DFT results

When a (10$\bar{1}$0)-oriented surface of Rh$_{5}$W (space group P$\bar{6}$2m) (8.1 Å film) is calculated with HSE, the computed electronic band gap is 0.0 eV.
When a (10$\bar{1}$0)-oriented surface of In$_{3}$Pd$_{2}$Sc$_{3}$ (space group P$\bar{6}$2m) (6.4 Å film) is calculated with r²SCAN, the computed electronic band gap is 0.0 eV.
When Sn$_{2}$HfSe$_{6}$ (space group R$\bar{3}$) is calculated with r²SCAN, the computed electronic band gap is 0.6 eV.
When Au$_{3}$Pt$_{2}$Cr$_{3}$ (space group Cmmm) is calculated with r2SCAN+rVV10 (remark: not the ground state), the computed electronic band gap is 0.0 eV.
We ran HSE on a (010)-oriented surface of Sc$_{2}$Ge$_{2}$Te$_{5}$ (space group Cm) (8.8 Å film) and found that its computed electronic band gap is 1.6 eV.
When K$_{2}$AsPH$_{2}$ (space group P1) is calculated with AM05, the computed electronic band gap is 1.7 eV.
We ran BEEF-vdW on a (11$\bar{2}$0)-oriented surface of ZrHfCSb (space group P$\bar{3}$m1) (8.5 Å film) and found that its computed electronic band gap is 0.0 eV.
We ran HSE on a (10$\bar{1}$1)-oriented surface of Sn$_{4}$PdIr$_{2}$ (space group R$\bar{3}$m) (7.2 Å film) and found that its computed electronic band gap is 0.0 eV.
When a (100)-oriented surface of Ga$_{2}$Ag$_{2}$SSe$_{3}$ (space group C2) (16.3 Å film) is calculated with GGA-PBEsol, the computed electronic band gap is 1.1 eV.
We ran HSE06+D3(BJ) on an atomically thin sheet of NbZr$_{3}$Te$_{8}$ (space group R$\bar{3}$m) (1 layer) and found that its computed electronic band gap is 0.0 eV.
We ran HSE on Zn$_{4}$HgTe$_{5}$ (space group I$\bar{4}$m2) and found that its computed electronic band gap is 1.5 eV.
We ran WC on D019 MoCo3 (space group P63/mmc) and found that its computed electronic band gap is 0.0 eV.